Calculated properties

Q: What does rev-vdW-DF2 give for a two-dimensional (2D) nanosheet of titanium oxybromide in Pmmn (1L nanosheet)?
A: The DOS within ~0.2 eV of EF is 0.521 states/eV per atom.

Task: estimate the DFT-LDA result for niobium phosphide (11-20) in P-6m2 (6.6 Å thick).
Answer: DOS within ~0.2 eV of EF 0.685 states/eV per atom

Q: What does r2SCAN+D3(BJ) give for HfZrCN (1 0 0) in Pmn21 (4.8 Å thick)?
A: The DOS within ~0.2 eV of EF is 0.550 states/eV per atom.

Q: What does r2SCAN meta-GGA give for Mo3B2 (1 0 0) in P4/mbm (9.0 Å thick)?
A: The DOS within ~0.2 eV of EF is 0.431 states/eV per atom.

Q: What does DFT-LDA give for the (110) surface of TiNbRu2 in P4/mmm (8.6 Å film) (remark: doubtful)?
A: The DOS within ~0.2 eV of EF is 0.762 states/eV per atom.

Task: estimate the WC result for rutile vanadium dioxide (0 0 1) in P42/mnm (7.0 Å thick).
Answer: DOS within ~0.2 eV of EF 0.495 states/eV per atom, spin polarisation in the vicinity of the Fermi level 79.63 % and maximum local spin moment 0.822 Bohr magnetons

Q: What does DFT-LDA give for MnP-type nickel monosilicide (1 0 0) (10.1 Å thick)?
A: The DOS within ~0.2 eV of EF is 0.422 states/eV per atom.

Task: estimate the DFT (PBEsol) result for Ni2In-type MnCoGe (11-20) (4.1 Å thick).
Answer: DOS within ~0.2 eV of EF 0.868 states/eV per atom, spin polarisation in the vicinity of the Fermi level -14.61 % and maximum local spin moment 3.133 Bohr magnetons

Q: What does DFT (PBEsol) give for Zr2N (0 0 1) in P42/mnm (8.2 Å thick)?
A: The DOS within ~0.2 eV of EF is 0.875 states/eV per atom.

Task: estimate the DFT (PBEsol) result for YNi2Si2 in I4/mmm.
Answer: DOS within ~0.2 eV of EF 0.606 states/eV per atom

Task: estimate the DFT-LDA result for titanium monosilicide (1 0 0) in Cmmm (7.2 Å thick).
Answer: DOS within ~0.2 eV of EF 0.683 states/eV per atom

Q: What does r2SCAN meta-GGA give for L10 CuNi (1 1 0) (5.2 Å thick) (remark: doubtful)?
A: The DOS within ~0.2 eV of EF is 1.505 states/eV per atom.

Q: What does DFT-LDA give for a (010) film of NbMn (about 11 Å thick ({110} on the underlying cubic axes), with Fe for the outermost Mn)?
A: The DOS within ~0.2 eV of EF is 1.101 states/eV per atom, the spin polarisation in the vicinity of the Fermi level is 16.63 % and the maximum local spin moment is 1.415 Bohr magnetons.

Task: estimate the DFT-LDA result for gallium-I (0 1 0) (15.5 Å thick) (remark: doubtful).
Answer: DOS within ~0.2 eV of EF 0.509 states/eV per atom

Task: estimate the r2SCAN meta-GGA result for the (001) surface of Ag in Fm-3m (12.0 Å film).
Answer: DOS within ~0.2 eV of EF 0.240 states/eV per atom

Task: estimate the DFT (PBE) result for T′-phase lanthanum cuprate (1 0 0) (6.0 Å thick) (remark: doubtful).
Answer: DOS within ~0.2 eV of EF 0.217 states/eV per atom

Task: estimate the DFT (PBE) result for RuCoSi2 in P21.
Answer: DOS within ~0.2 eV of EF 0.365 states/eV per atom, spin polarisation in the vicinity of the Fermi level -17.53 % and maximum local spin moment 0.751 Bohr magnetons

Task: estimate the r2SCAN meta-GGA result for PtPdGeSi (0 1 0) in Pmc21 (18.5 Å thick).
Answer: DOS within ~0.2 eV of EF 0.381 states/eV per atom

Q: What does DFT-LDA give for niobium carbide (10-10) in P63/mmc (9.6 Å thick)?
A: The DOS within ~0.2 eV of EF is 0.586 states/eV per atom.

Task: estimate the DFT (PBEsol) result for Co2GaAl2 in P3m1.
Answer: DOS within ~0.2 eV of EF 0.800 states/eV per atom

Task: estimate the DFT (PBEsol) result for MnP-type platinum monogermanide (0 1 0) (9.2 Å thick).
Answer: DOS within ~0.2 eV of EF 0.452 states/eV per atom

Task: estimate the DFT (PBEsol) result for Ti3AgS3 (0001) in P63/mmc (4.5 Å thick).
Answer: DOS within ~0.2 eV of EF 0.816 states/eV per atom

Task: estimate the r2SCAN+SOC result for the (11-20) surface of hcp Re in P63/mmc (5.5 Å film).
Answer: DOS within ~0.2 eV of EF 0.932 states/eV per atom

Task: estimate the revPBE result for RhPbBi (0 1 0) in Ima2 (13.4 Å thick).
Answer: DOS within ~0.2 eV of EF 0.562 states/eV per atom

Q: What does DFT-LDA give for B11 TiAg (1 0 0) (10.2 Å thick)?
A: The DOS within ~0.2 eV of EF is 0.844 states/eV per atom.

Task: estimate the DFT (PBEsol) result for the (110) surface of MnNiAl2 in P4/mmm (5.9 Å film).
Answer: DOS within ~0.2 eV of EF 0.803 states/eV per atom, spin polarisation in the vicinity of the Fermi level -19.10 % and maximum local spin moment 3.107 Bohr magnetons

Task: estimate the PBE+D3(BJ) result for InAlTe3 in R-3 (remark: doubtful).
Answer: DOS within ~0.2 eV of EF 0.022 states/eV per atom

Task: estimate the revPBE result for the (10-10) surface of Ta2TiC3 in P-3m1 (10.9 Å film).
Answer: DOS within ~0.2 eV of EF 0.300 states/eV per atom

Q: What does PW91 give for rock salt titanium nitride in Fm-3m?
A: The DOS within ~0.2 eV of EF is 0.427 states/eV per atom and the Fermi-surface average of vF is 6.974 10⁵ m/s.

Q: What does WC give for CuSn4 in Ccce?
A: The DOS within ~0.2 eV of EF is 0.434 states/eV per atom, the polycrystalline shear modulus in the Voigt-Reuss-Hill approximation is 18.72 GPa, the Young's modulus (Voigt–Reuss–Hill average) is 50.96 GPa, the Poisson's ratio (Hill) is 0.361, the vL (polycrystal) is 3.392 km/s and the polycrystalline transverse sound velocity is 1.580 km/s.

Q: What does DFT-LDA give for hcp rhodium in P63/mmc?
A: The DOS within ~0.2 eV of EF is 1.707 states/eV per atom and the Fermi-surface average of vF is 3.955 10⁵ m/s.

Q: What does PW91 give for the (001) surface of Mo in Im-3m (7.8 Å film)?
A: The DOS within ~0.2 eV of EF is 1.380 states/eV per atom.